Formula & Space group & Functional & V/N [A^3/atom] \\
\hline
W2Ge & P-3m1 & HSE06 hybrid DFT & 15.9 \\